Calculated properties

Formula & Space group & Case & Functional & Result \\
\hline
TaHfWMo & P4mm & - & r2SCAN+SOC & density of states within about 0.2 eV of the Fermi level 1.172 states/eV per atom; mean Fermi velocity 4.628 10⁵ m/s \\
B2 nickel monoaluminide & Pm-3m & - & MS-PBEl & density of states within about 0.2 eV of the Fermi level 0.409 states/eV per atom; mean Fermi velocity 7.067 10⁵ m/s \\
YTa2Ru3 & P4/mmm & - & DFT (PBEsol) & density of states within about 0.2 eV of the Fermi level 0.737 states/eV per atom; shear modulus (Hill average) 76.65 GPa; Young's modulus (Hill average) 201.2 GPa; elastic constant C11 347.3 GPa; elastic constant C12 111.1 GPa; elastic constant C13 116.2 GPa \\
TiNi2 & Fd-3m & -1.6% uniaxial strain parallel to [001] & DFT (PBEsol) & density of states within about 0.2 eV of the Fermi level 1.317 states/eV per atom; energy relative to the unstrained cell 2.115 meV/atom; uniaxial stress, positive in tension -3.515 GPa \\
Y6O & P-31m & - & HSE12 & density of states within about 0.2 eV of the Fermi level 1.041 states/eV per atom \\
MgTaCo2 & P4/mmm & - & DFT (r2SCAN) & density of states within about 0.2 eV of the Fermi level 0.461 states/eV per atom; mean Fermi velocity 4.017 10⁵ m/s; spin polarisation near the Fermi level 38.67 %; largest spin moment on one atom 1.005 μB \\
Ru2PtNi & Cmmm & (100) plane strained biaxially by +2.4% & AM05 & density of states within about 0.2 eV of the Fermi level 1.536 states/eV per atom; mean Fermi velocity 3.393 10⁵ m/s; energy relative to the unstrained cell 21.44 meV/atom; mean in-plane stress, positive in tension 10.80 GPa \\
MnCo2Pb3 & Cmmm & - & HSEsol & density of states within about 0.2 eV of the Fermi level 0.263 states/eV per atom; spin polarisation near the Fermi level 23.94 %; largest spin moment on one atom 4.153 μB \\